Simulation summary

Crystal; System; Method; Remark; Decadic logarithm of the reactive sticking coefficient at 300 °C in the absence of blocking by the layer
H2* → 2 H* on Rh(211) with 2.2 nm⁻² of preadsorbed MeCp; surface cell area 1.78 nm²; harmonic transition-state theory on RPBE//rev-vdW-DF2; "any barrier to entering the layer is left out; no saddle, as the path falls straight to the products"; -2.1
dissociation of adsorbed BH3 into adsorbed BH2 and H on F-precovered Mo(321) (10.8 F atoms per nm²); surface cell area 1.11 nm²; harmonic transition-state theory on optB88-vdW//rev-vdW-DF2; "the same calculation in rev-vdW-DF2 missed its lab check on clean surfaces' barriers; any barrier to entering the layer is left out"; 0.0